| Formula | Space group | Case | Theory | Result |
|---|---|---|---|---|
| CoPt2NiSi4 | Pm | -3% uniaxial strain along [001] | GGA-PBEsol | lattice parameter a 5.333 Å; lattice constant b 3.457 Å; cell parameter along the c axis 5.664 Å; calculated density 9.862 g/cm³; mean nearest-neighbour distance 2.294 Å; d$_{min}$(Co–first shell) 2.246 Å |
| Co6ZnGeC2 | P4/mmm | +0.8% biaxial strain in the (001) plane | LDA | lattice parameter a 3.678 Å; cell parameter along the c axis 7.283 Å; calculated density 8.692 g/cm³; mean nearest-neighbour distance 1.972 Å; d$_{min}$(C–first shell) 1.792 Å; maximum distance from C to its first-shell neighbors 1.850 Å |